Simulation summary

cubic calcium difluoride, Er_{Ca} by DD-RSH-CAM (remark: a lower state may be missing; this method missed its lab check on levels) → photoluminescence linewidth at 300 K for recombination of a valence-band hole with the defect in charge state 0 0.84 eV
single Ni atom adsorbed at a close-packed step of V(110) by PBEsol (remark: the same calculation in r2SCAN+rVV10 missed its lab check on metal adatoms; the adatom is metastable, as it's lower once it enters or rearranges the surface) → Ead at the lower side of the step edge (isolated-atom reference, negative = stable) -5.925 eV
reaction Co(iPr-amd)2* → Co(CH3CH(CH3)NC(CH3)NC(CH3)CH3)(iPr-amd)* + H* on Co/Si-terminated CoSi(100) precovered with 5.1 Cl per nm², 1.56 nm² cell, iPr-amd: N,N'-diisopropylacetamidinate by r2SCAN+rVV10//rev-vdW-DF2 (remark: the same calculation in rev-vdW-DF2 missed its lab check on clean surfaces' barriers; the energy of spin polarization is rev-vdW-DF2's; includes a transfer of charge that depends on the cell, and is probably overstated; the slab's lower magnetic state isn't used; may be off by tenths of an eV, from the treatment of spin; may be bound too weakly, as this method favours another spin) → intrinsic activation energy of the surface step, from the adsorbed reactant 0.98 eV
Al2SiO5 on GaN(0001), added O atom (bonded to 1 H at 0.96 Å, 1 Ga at 1.89 Å and 1 Al at 1.96 Å; 0.9 Å into the amorphous Al2SiO5 from the interface at the Ga face (0001) of GaN) at a Ga dangling bond (backed by three N) with added OH (charge 0; 0.2 Å into the amorphous Al2SiO5 from the interface at the Ga face (0001) of GaN) in a stack by HSE06 (remark: one small model of the interface) → IAO atomic charge of oxygen in the electronic ground state -0.73 e